Calculated properties

Formula & Space group & Theory & Remark & Result \\
\hline
Rb$_{2}$As$_{3}$ & Fmmm & r2SCAN+rVV10 & - & phonon cut-off frequency ν$_{max}$ 288 cm⁻¹; average phonon frequency 111 cm⁻¹; equivalent Debye temperature for the first phonon frequency moment 214 K; maximum phonon gap 69 cm⁻¹; zero-point energy 20.7 meV per atom; specific heat at constant volume at 298 K 0.305 J/(g K) \\
ordered Mg$_{0.5}$Zn$_{0.5}$Te$_{0.5}$Se$_{0.5}$ & R3m & r2SCAN+rVV10 & - & phonon cut-off frequency ν$_{max}$ 305 cm⁻¹; maximum longitudinal phonon frequency at the Gamma point 305 cm⁻¹; average phonon frequency 159 cm⁻¹; equivalent Debye temperature for the first phonon frequency moment 304 K; maximum phonon gap 24 cm⁻¹; zero-point energy 29.5 meV per atom \\
Bi2Sb2S3 & R-3m & r2SCAN+rVV10 & may be too low, without LO-TO splitting & phonon cut-off frequency ν$_{max}$ 251 cm⁻¹ \\
AgCuCdSiS$_{4}$ & I-4 & DFT (r2SCAN) & - & phonon cut-off frequency ν$_{max}$ 525 cm⁻¹; maximum longitudinal phonon frequency at the Gamma point 523 cm⁻¹; average phonon frequency 216 cm⁻¹; equivalent Debye temperature for the first phonon frequency moment 414 K; maximum phonon gap 92 cm⁻¹; zero-point energy 40.1 meV per atom \\
Na2TcBr6 & P21/c & r2SCAN+rVV10 & - & phonon cut-off frequency ν$_{max}$ 262 cm⁻¹; maximum longitudinal phonon frequency at the Gamma point 255 cm⁻¹; average phonon frequency 119 cm⁻¹; equivalent Debye temperature for the first phonon frequency moment 229 K; maximum phonon gap 23 cm⁻¹; zero-point energy 22.2 meV per atom \\
LiLa$_{4}$AuO$_{8}$ & Cmmm & DFT (r2SCAN) & - & phonon cut-off frequency ν$_{max}$ 635 cm⁻¹; maximum longitudinal phonon frequency at the Gamma point 624 cm⁻¹; average phonon frequency 282 cm⁻¹; equivalent Debye temperature for the first phonon frequency moment 542 K; maximum phonon gap 0 cm⁻¹; zero-point energy 52.5 meV per atom \\
Cu$_{2}$Al$_{3}$ & P-3m1 & DFT (r2SCAN) & - & phonon cut-off frequency ν$_{max}$ 369 cm⁻¹; average phonon frequency 220 cm⁻¹; equivalent Debye temperature for the first phonon frequency moment 423 K; maximum phonon gap 9 cm⁻¹; zero-point energy 41.0 meV per atom; specific heat at constant volume at 298 K 0.540 J/(g K) \\
SrAgTeF & P4/nmm & DFT (r2SCAN) & - & phonon cut-off frequency ν$_{max}$ 340 cm⁻¹; maximum longitudinal phonon frequency at the Gamma point 340 cm⁻¹; average phonon frequency 128 cm⁻¹; equivalent Debye temperature for the first phonon frequency moment 245 K; maximum phonon gap 25 cm⁻¹; zero-point energy 23.8 meV per atom \\
Sr$_{2}$TeI$_{2}$ & P-3m1 & r2SCAN+rVV10 & - & phonon cut-off frequency ν$_{max}$ 162 cm⁻¹; maximum longitudinal phonon frequency at the Gamma point 162 cm⁻¹; average phonon frequency 88 cm⁻¹; equivalent Debye temperature for the first phonon frequency moment 168 K; maximum phonon gap 11 cm⁻¹; zero-point energy 16.3 meV per atom \\
BaAg & Pnma & DFT (r2SCAN) & - & phonon cut-off frequency ν$_{max}$ 97 cm⁻¹; average phonon frequency 66 cm⁻¹; equivalent Debye temperature for the first phonon frequency moment 127 K; maximum phonon gap 0 cm⁻¹; zero-point energy 12.3 meV per atom; specific heat at constant volume at 298 K 0.202 J/(g K) \\
Na$_{6}$MnS$_{4}$ & P6$_{3}$mc & DFT (r2SCAN) & - & phonon cut-off frequency ν$_{max}$ 334 cm⁻¹; maximum longitudinal phonon frequency at the Gamma point 334 cm⁻¹; average phonon frequency 172 cm⁻¹; equivalent Debye temperature for the first phonon frequency moment 330 K; maximum phonon gap 30 cm⁻¹; zero-point energy 32.0 meV per atom \\
CsAuC$_{2}$ & P4/mmm & DFT (r2SCAN) & - & phonon cut-off frequency ν$_{max}$ 2021 cm⁻¹; average phonon frequency 362 cm⁻¹; equivalent Debye temperature for the first phonon frequency moment 693 K; maximum phonon gap 1334 cm⁻¹; zero-point energy 67.2 meV per atom; specific heat at constant volume at 298 K 0.226 J/(g K) \\
BaIn(BF4)F2 & P1 & r2SCAN+rVV10 & - & phonon cut-off frequency ν$_{max}$ 1152 cm⁻¹; maximum longitudinal phonon frequency at the Gamma point 1152 cm⁻¹; average phonon frequency 321 cm⁻¹; equivalent Debye temperature for the first phonon frequency moment 616 K; maximum phonon gap 239 cm⁻¹; zero-point energy 59.7 meV per atom \\
MnPd$_{7}$ & Fm-3m & DFT (r2SCAN) & - & phonon cut-off frequency ν$_{max}$ 230 cm⁻¹; average phonon frequency 145 cm⁻¹; equivalent Debye temperature for the first phonon frequency moment 278 K; maximum phonon gap 0 cm⁻¹; zero-point energy 27.0 meV per atom; specific heat at constant volume at 298 K 0.239 J/(g K) \\
BaSF & C2/m & DFT (r2SCAN) & - & phonon cut-off frequency ν$_{max}$ 496 cm⁻¹; average phonon frequency 174 cm⁻¹; equivalent Debye temperature for the first phonon frequency moment 335 K; maximum phonon gap 156 cm⁻¹; zero-point energy 32.4 meV per atom; specific heat at constant volume at 298 K 0.369 J/(g K) \\
CrTeS & F-43m & DFT (r2SCAN) & - & phonon cut-off frequency ν$_{max}$ 376 cm⁻¹; average phonon frequency 185 cm⁻¹; equivalent Debye temperature for the first phonon frequency moment 356 K; maximum phonon gap 36 cm⁻¹; zero-point energy 34.5 meV per atom; specific heat at constant volume at 298 K 0.325 J/(g K) \\
CsTmSiS4 & P212121 & r2SCAN+rVV10 & - & phonon cut-off frequency ν$_{max}$ 589 cm⁻¹; maximum longitudinal phonon frequency at the Gamma point 589 cm⁻¹; average phonon frequency 222 cm⁻¹; equivalent Debye temperature for the first phonon frequency moment 425 K; maximum phonon gap 95 cm⁻¹; zero-point energy 41.2 meV per atom \\
TlAsF$_{6}$ & R-3 & DFT (r2SCAN) & - & phonon cut-off frequency ν$_{max}$ 720 cm⁻¹; maximum longitudinal phonon frequency at the Gamma point 720 cm⁻¹; average phonon frequency 302 cm⁻¹; equivalent Debye temperature for the first phonon frequency moment 579 K; maximum phonon gap 138 cm⁻¹; zero-point energy 56.1 meV per atom \\
MoSeS & P-6m2 & r2SCAN+rVV10 & - & phonon cut-off frequency ν$_{max}$ 461 cm⁻¹; average phonon frequency 248 cm⁻¹; equivalent Debye temperature for the first phonon frequency moment 477 K; maximum phonon gap 32 cm⁻¹; zero-point energy 46.2 meV per atom; specific heat at constant volume at 298 K 0.317 J/(g K) \\
KAsOF4 & P21/c & DFT (r2SCAN) & - & phonon cut-off frequency ν$_{max}$ 764 cm⁻¹; average phonon frequency 333 cm⁻¹; equivalent Debye temperature for the first phonon frequency moment 639 K; maximum phonon gap 52 cm⁻¹; zero-point energy 61.9 meV per atom; specific heat at constant volume at 298 K 0.660 J/(g K) \\
Li2GeO3 & Cmc21 & DFT (r2SCAN) & - & phonon cut-off frequency ν$_{max}$ 903 cm⁻¹; maximum longitudinal phonon frequency at the Gamma point 903 cm⁻¹; average phonon frequency 421 cm⁻¹; equivalent Debye temperature for the first phonon frequency moment 808 K; maximum phonon gap 67 cm⁻¹; zero-point energy 78.3 meV per atom \\
Ba$_{2}$CuIrO$_{6}$ & I4/m & DFT (r2SCAN) & - & phonon cut-off frequency ν$_{max}$ 710 cm⁻¹; average phonon frequency 282 cm⁻¹; equivalent Debye temperature for the first phonon frequency moment 542 K; maximum phonon gap 67 cm⁻¹; zero-point energy 52.5 meV per atom; specific heat at constant volume at 298 K 0.332 J/(g K) \\
PtSe4 & P21/c & r2SCAN+rVV10 & may be too low, without LO-TO splitting & phonon cut-off frequency ν$_{max}$ 262 cm⁻¹ \\
CaFe2O4-type BaGd$_{2}$O$_{4}$ & - & DFT (r2SCAN) & - & phonon cut-off frequency ν$_{max}$ 565 cm⁻¹; maximum longitudinal phonon frequency at the Gamma point 564 cm⁻¹; average phonon frequency 250 cm⁻¹; equivalent Debye temperature for the first phonon frequency moment 480 K; maximum phonon gap 38 cm⁻¹; zero-point energy 46.5 meV per atom \\
Ba$_{2}$Zn$_{2}$Sb$_{2}$O & P6$_{3}$/mmc & r2SCAN+rVV10 & - & phonon cut-off frequency ν$_{max}$ 517 cm⁻¹; maximum longitudinal phonon frequency at the Gamma point 517 cm⁻¹; average phonon frequency 145 cm⁻¹; equivalent Debye temperature for the first phonon frequency moment 279 K; maximum phonon gap 109 cm⁻¹; zero-point energy 27.1 meV per atom \\
PtS$_{2}$ & P6$_{3}$mc & r2SCAN+rVV10 & - & phonon cut-off frequency ν$_{max}$ 357 cm⁻¹; average phonon frequency 253 cm⁻¹; equivalent Debye temperature for the first phonon frequency moment 486 K; maximum phonon gap 79 cm⁻¹; zero-point energy 47.1 meV per atom; specific heat at constant volume at 298 K 0.252 J/(g K) \\
C15 TiCo$_{2}$ & Fd-3m & DFT (r2SCAN) & - & phonon cut-off frequency ν$_{max}$ 373 cm⁻¹; average phonon frequency 201 cm⁻¹; equivalent Debye temperature for the first phonon frequency moment 385 K; maximum phonon gap 0 cm⁻¹; zero-point energy 37.3 meV per atom; specific heat at constant volume at 298 K 0.414 J/(g K) \\
Ba$_{3}$InSe$_{4}$Br & I4/mcm & r2SCAN+rVV10 & - & phonon cut-off frequency ν$_{max}$ 257 cm⁻¹; maximum longitudinal phonon frequency at the Gamma point 257 cm⁻¹; average phonon frequency 104 cm⁻¹; equivalent Debye temperature for the first phonon frequency moment 199 K; maximum phonon gap 71 cm⁻¹; zero-point energy 19.3 meV per atom \\
SrMgVF$_{6}$ & P-31c & r2SCAN+U & - & phonon cut-off frequency ν$_{max}$ 534 cm⁻¹; maximum longitudinal phonon frequency at the Gamma point 534 cm⁻¹; average phonon frequency 272 cm⁻¹; equivalent Debye temperature for the first phonon frequency moment 522 K; maximum phonon gap 28 cm⁻¹; zero-point energy 50.6 meV per atom \\
Ca$_{3}$AsP & P2$_{1}$/c & r2SCAN+rVV10 & - & phonon cut-off frequency ν$_{max}$ 333 cm⁻¹; maximum longitudinal phonon frequency at the Gamma point 331 cm⁻¹; average phonon frequency 173 cm⁻¹; equivalent Debye temperature for the first phonon frequency moment 332 K; maximum phonon gap 0 cm⁻¹; zero-point energy 32.2 meV per atom \\
Pd3B & Pnma & DFT (r2SCAN) & - & phonon cut-off frequency ν$_{max}$ 542 cm⁻¹; average phonon frequency 208 cm⁻¹; equivalent Debye temperature for the first phonon frequency moment 399 K; maximum phonon gap 93 cm⁻¹; zero-point energy 38.7 meV per atom; specific heat at constant volume at 298 K 0.272 J/(g K) \\
BaSr$_{2}$O$_{3}$ & P-3m1 & DFT (r2SCAN) & - & phonon cut-off frequency ν$_{max}$ 449 cm⁻¹; maximum longitudinal phonon frequency at the Gamma point 449 cm⁻¹; average phonon frequency 200 cm⁻¹; equivalent Debye temperature for the first phonon frequency moment 383 K; maximum phonon gap 0 cm⁻¹; zero-point energy 37.2 meV per atom \\